Computed values

| Compound | Case | Method | Remark | C_Q (e²qQ/h) of ¹⁷O [MHz] |
|---|---|---|---|---|
| amorphous InGaZnO4 of low density (5.24 g/cm³) | O atom (bonded to 1 In, 1 Ga and 1 Zn; 3.48 Å from the defect) at an O vacancy (charge 0; the missing O was bonded to 2 Ga and 2 Zn; nearest metals Ga at 1.5 Å, Ga at 1.6 Å, Zn at 2.5 Å, Zn at 3.3 Å and Zn at 3.6 Å) | HSE06 on r2SCAN geometries | such values missed their lab check; a learned potential made the glass | 5.13 |